{"formula": "Ta2O5", "sg": "#59", "xc": "PBEsol", "energy relative to the Pmm2 structure [meV/atom]": -29.88}
{"formula": "Pb2ZrTiO6", "sg": "#160", "xc": "PBE+U", "remark": "doubtful: it includes the strain energy of another functional's geometry", "energy relative to the Pmm2 structure [meV/atom]": -4.77}